Q: What does GGA-PBEsol give for CuAu-ordered InGaSb<sub>2</sub> (under uniaxial strain of +1.2% in the [100] direction)?
A: The volume is 31.7 Å3/atom.

Q: What does GGA-PBEsol give for tetragonal Ga<sub>4</sub>NPAs<sub>2</sub> in #111?
A: The formation energy is -0.22 eV per atom.

Q: What does r2SCAN meta-GGA give for orthorhombic Zn<sub>2</sub>Cd<sub>4</sub>SeTe<sub>5</sub> in #25 ((010)-plane biaxial strain: +2.4%)?
A: The calculated direct band gap is 0.871 eV.

Task: estimate the AM05 result for cubic silver (Ag) in #225.
Answer: Fermi velocity averaged over the Fermi surface 14.12 10⁵ m/s

Q: What does GGA-PBEsol give for BaSrNb2O6 in P4/mmm?
A: The volume is 13.2 Å3/atom.

Task: estimate the PBEsol+D3(BJ) result for gamma-triphosphorus pentanitride in #44 ((001)-plane biaxial strain: -1.2%).
Answer: E(ε) − E(0) 4.719 meV/atom and mean in-plane normal stress in the tension-positive convention -7.115 GPa

Task: estimate the GGA-PBE result for trigonal SnSiC<sub>2</sub> in #156 ((0001)-plane biaxial strain: -2.4%).
Answer: lattice strain Δd/d<sub>0</sub> of the (0001) planes 0.744 %

Q: What does GGA-PBE give for Pb3HfZr2O9 in Cmmm?
A: The formation energy is -2.50 eV per atom.

Task: estimate the optB86b-vdW result for Nb4TiCN4 in R3m (on the lattice of Nb4CrCN4).
Answer: electronic DOS in a window of about ±0.2 eV centered on the Fermi energy 0.470 states/eV per atom

Q: What does GGA-PBE give for trigonal GaAl<sub>2</sub> in #164 (uniaxial strain ∥ [0001]: +3%, transverse dimensions constant)?
A: The nearest-neighbor distance averaged over all atoms is 2.892 Å, the minimum distance from Ga to its nearest neighbors is 2.892 Å and the maximum first-shell bond length around gallium is 2.969 Å.

As measured, MnAl (Pm-3m) has a = 2.98 Å (CsCl type). As measured, MnAl (τ (L1_0), P4/mmm) has a density of 5.2 g/cm³.
Task: estimate the DFT-LDA result for cubic manganese aluminum (MnAl) in #221.
Answer: calculated density 5.674 g/cm^3, nearest-neighbor distance averaged over all atoms 2.497 Å, length of lattice vector a 2.883 Å and mean Al-site bond distance (CN = 8) 2.497 Å

Q: What does vdW-DF-C09 give for trigonal Al<sub>2</sub>InGaO<sub>6</sub> in #164?
A: The calculated direct band gap is 2.612 eV.

Task: estimate the DFT-LDA result for trigonal HfZrNbS<sub>6</sub> in #156 ((0001)-plane biaxial strain: -2.4%).
Answer: electronic DOS in a window of about ±0.2 eV centered on the Fermi energy 0.289 states/eV per atom

Q: What does GGA-PBEsol give for Ga5BP6 in Cm?
A: The polycrystalline longitudinal elastic wave velocity v<sub>l</sub> is 6.546 km s⁻¹, the transverse wave speed c<sub>T</sub> in a polycrystalline solid is 3.866 km s⁻¹ and the Debye temperature (elastic) is 482.9 K.

Q: What does GGA-PBEsol give for TaNb2VN4 in R3m (at 1.5 GPa)?
A: The electronic DOS in a window of about ±0.2 eV centered on the Fermi energy is 0.597 states/eV per atom.

Q: What does LAK give for trigonal InCuSnBi in #156?
A: The electronic DOS in a window of about ±0.2 eV centered on the Fermi energy is 0.488 states/eV per atom.

Q: What does GGA-PBE give for orthorhombic ScBP<sub>2</sub> in #38 (fixed ScBAs<sub>2</sub> cell)?
A: The electronic DOS in a window of about ±0.4 eV centered on the Fermi energy is 0.263 states/eV per atom.

Task: estimate the PET-MAD-S 1.6 (machine-learned potential) result for trigonal SrAs<sub>2</sub>O<sub>6</sub> in #162.
Answer: volume 12.5 Å3/atom

Q: What does GGA-PBEsol give for rhombohedral Al<sub>2</sub>PAs in #160?
A: The ε(0) is 11.0.

Q: What does HSE06@PBE give for monoclinic As<sub>2</sub>Sb<sub>2</sub>S<sub>3</sub>Te<sub>3</sub> in #8 (remark: doubtful: the step to a band edge, which was taken from another method's bands, may not hold here)?
A: The calculated direct band gap is 0.395 eV.

Q: What does revPBE+D3(BJ) give for rhombohedral InGa<sub>2</sub>AlO<sub>6</sub> in #146 (remark: doubtful: it includes the strain energy of another functional's geometry)?
A: The formation energy is -2.03 eV per atom.

Q: What does RPBE give for TaNb2WO8 in Cmm2?
A: The calculated bandgap energy is 0.00 eV.

Q: What does SevenNet-0 (machine-learned potential) give for cubic Gd<sub>3</sub>SnC in #221?
A: The volume is 24.3 Å3/atom.

Task: estimate the AM05 result for Sb5AlAs6 in P-4m2 (at 6 GPa).
Answer: calculated bandgap energy 0.00 eV

Q: What does GGA-PBE give for tetragonal MnFeAs in #129 (uniaxial strain ∥ [110]: +3%, transverse dimensions constant)?
A: The total magnetic moment per atom is 0.00 μ_B/atom.

Q: What does r2SCAN meta-GGA give for tetragonal HfTiZr<sub>2</sub>O<sub>8</sub> in #121 (under uniaxial strain of -1.5% in the [001] direction)?
A: The volume is 10.9 Å3/atom.

Q: What does GGA-PBE give for InAlO3 in I4/mcm (on the lattice of YAlO3)?
A: The nearest-neighbor distance averaged over all atoms is 1.978 Å and the mean In-site bond distance (CN = 8) is 2.450 Å.

Task: estimate the SevenNet-0 (machine-learned potential) result for rhombohedral Zr<sub>3</sub>NbC<sub>4</sub> in #166 (under uniaxial strain of +1.2% in the [1-100] direction).
Answer: E(ε) − E(0) 1.831 meV/atom and uniaxial stress (+ tensile, − compressive) 3.903 GPa

Task: estimate the PET-MAD-S 1.6 (machine-learned potential) result for trigonal CsTlBr<sub>2</sub> in #164.
Answer: formation energy -1.58 eV per atom

Q: What does GGA-PBEsol give for tetragonal CdCoO<sub>3</sub> in #123 (under 2 GPa)?
A: The ΔV/V is -1.138 %.

Q: What does r2SCAN meta-GGA give for cubic GaNi<sub>2</sub>Al in #225 (remark: without LO-TO splitting)?
A: The ω<sub>max</sub>(Γ) is 314 cm⁻¹.

Task: estimate the r2SCAN+rVV10 result for L12 FeNi3 in Pm-3m (remark: doubtful: it includes the strain energy of another functional's geometry).
Answer: formation energy -0.13 eV per atom